Crystal & System & Functional & Remark & +1/0 trap level above the valence band edge of 4H-SiC [eV] \\
\hline
near-interface dangling-bond defect on a C atom bonded to three Si atoms, in SiO$_{2}$ on the polar (0001)/(000-1) surfaces of 4H-SiC & 1.0 Å into the 4H-SiC from interface 2, the C face, (000-1), of 4H-SiC against SiO2 & TASK & one site in one model; one charge is only metastable; the same calculation in HSE06 failed its lab check & -0.34 \\